{"compound": "α-Al₂O₃", "space_group": "R3̄c, No. 167", "system": "complex of Cu in an interstitial position and a C substitutional on O, charge +1, spin 1, about C1 symmetry, nucleus: O with 4 Al at 1.84 to 2.03 Å, 2.58 Å from the atom with the most spin", "method": "PBEsol on HSE06 geometries", "isotropic ¹⁷O hyperfine coupling a [MHz]": -14.6, "axial ¹⁷O hyperfine coupling b (A∥ = a + 2b) [MHz]": -4.74, "quadrupole coupling eQVzz/h of ¹⁷O [MHz]": 2.31, "net spin on the atom (in its Voronoi cell) [electrons]": 0.059}
{"compound": "C-type Y₂O₃", "system": "complex of a F substitutional on O and a F substitutional on O, charge -1, spin 1/2, about C1 symmetry, nucleus: O with 4 Y at 2.22 to 2.29 Å, 4.06 Å from the atom with the most spin", "method": "DD-PBE0 on HSE06 geometries", "isotropic ¹⁷O hyperfine coupling a [MHz]": -13.3, "axial ¹⁷O hyperfine coupling b (A∥ = a + 2b) [MHz]": -3.26, "quadrupole coupling eQVzz/h of ¹⁷O [MHz]": -0.84, "net spin on the atom (in its Voronoi cell) [electrons]": 0.061}
{"compound": "monoclinic HfO₂", "system": "Br substitutional on O, charge 0, spin 1/2, on the O site with 3 Hf at a mean 2.08 Å, about C1 symmetry, nucleus: O with 4 Hf at 2.12 to 2.21 Å, 2.12 Å from the atom with the most spin", "method": "PBEsol on HSE06 geometries", "isotropic ¹⁷O hyperfine coupling a [MHz]": 0.95, "axial ¹⁷O hyperfine coupling b (A∥ = a + 2b) [MHz]": -2.65, "quadrupole coupling eQVzz/h of ¹⁷O [MHz]": -1.00, "net spin on the atom (in its Voronoi cell) [electrons]": 0.038}
{"compound": "monoclinic ZrO₂", "system": "complex of an O monovacancy and a Si substitutional on Zr, charge +1, spin 1/2, on the O site with 3 Zr at a mean 2.09 Å, about C1 symmetry, nucleus: O with 3 Zr at 2.05 to 2.13 Å, 3.49 Å from the atom with the most spin", "method": "hybrid DFT (HSE06)", "remark": "this charge is never the stable one", "isotropic ¹⁷O hyperfine coupling a [MHz]": -9.27, "axial ¹⁷O hyperfine coupling b (A∥ = a + 2b) [MHz]": -3.57, "quadrupole coupling eQVzz/h of ¹⁷O [MHz]": 0.75, "field-gradient asymmetry η": 0.60, "net spin on the atom (in its Voronoi cell) [electrons]": 0.051, "net s spin on the atom (in its PAW sphere) [electrons]": 0.001}
{"compound": "alpha-quartz SiO₂", "system": "complex of Cu in an interstitial position and a Ge substitutional on Si, charge +2, spin 1/2, about C1 symmetry, nucleus: O with 2 Si at 1.63 to 1.66 Å, 2.46 Å from the atom with the most spin", "method": "DD-PBE0 on HSE06 geometries", "isotropic ¹⁷O hyperfine coupling a [MHz]": -9.26, "axial ¹⁷O hyperfine coupling b (A∥ = a + 2b) [MHz]": -2.17, "quadrupole coupling eQVzz/h of ¹⁷O [MHz]": -4.92, "net spin on the atom (in its Voronoi cell) [electrons]": 0.008}
{"compound": "ordered Hf₀.₅Zr₀.₅O₂", "space_group": "Pc, No. 7", "system": "Cr substitutional on Hf, polar orthorhombic phase, Hf and Zr in alternate (001) planes, charge +1, spin 1/2, about C1 symmetry, nucleus: O with 2 Zr at 2.12 to 2.39 Å, 1 Cr at 2.13 Å and 1 Hf at 2.26 Å, 2.13 Å from the atom with the most spin", "method": "hybrid DFT (HSE06)", "remark": "may be spin-contaminated", "isotropic ¹⁷O hyperfine coupling a [MHz]": 2.39, "axial ¹⁷O hyperfine coupling b (A∥ = a + 2b) [MHz]": 2.74, "quadrupole coupling eQVzz/h of ¹⁷O [MHz]": -2.46, "field-gradient asymmetry η": 0.47, "net spin on the atom (in its Voronoi cell) [electrons]": -0.002, "net p spin on the atom (in its PAW sphere) [electrons]": -0.007}
{"compound": "beta-Ga₂O₃", "system": "complex of a Mg substitutional on Ga and a Hf substitutional on Ga, charge +1, spin 1/2, on the Ga site with 6 O at a mean 2.00 Å and the Ga site with 6 O at a mean 2.00 Å, about C1 symmetry, nucleus: O with 2 Ga at 1.81 to 1.82 Å and 1 Mg at 1.98 Å, 2.89 Å from the atom with the most spin", "method": "PBEsol on HSE06 geometries", "isotropic ¹⁷O hyperfine coupling a [MHz]": -4.91, "axial ¹⁷O hyperfine coupling b (A∥ = a + 2b) [MHz]": -13.1, "quadrupole coupling eQVzz/h of ¹⁷O [MHz]": 4.39, "net spin on the atom (in its Voronoi cell) [electrons]": 0.085}